Computed values

CsRbCaH<sub>4</sub> (I4mm, No. 107) by mTASK → computed band gap 6.9 eV
SiBiSe<sub>3</sub> (P-31m, No. 162) by optPBE-vdW → computed band gap 0.8 eV
HgBe<sub>3</sub>S<sub>2</sub>Se<sub>2</sub> (Pmm2, No. 25), under biaxial strain of +0.8% in the (001) plane by evGW0@r2SCAN → computed band gap 2.8 eV
Mg<sub>2</sub>TiGeO<sub>6</sub> (R3, No. 146) by HSE06 hybrid DFT → computed band gap 5.0 eV
Cu3Au-type NbIr<sub>3</sub> by HSE06 hybrid DFT → computed band gap 0.0 eV
ordered ZnS<sub>0.25</sub>Se<sub>0.75</sub> (R3m, No. 160) by MGGAC → computed band gap 2.7 eV
FrBa<sub>2</sub>F<sub>5</sub> (I4/mmm, No. 139) by DD-r2SCANH → computed band gap 10.5 eV
Sr<sub>2</sub>ZnO<sub>2</sub>Br<sub>2</sub> (C2/m, No. 12) by DFT (PBEsol) → computed band gap 3.6 eV